Simulation summary

Hf2Br5Cl (space group Amm2) by optB86b-vdW (remark: doubtful: it includes the strain energy of another functional's geometry) => formation enthalpy -1.7 eV atom⁻¹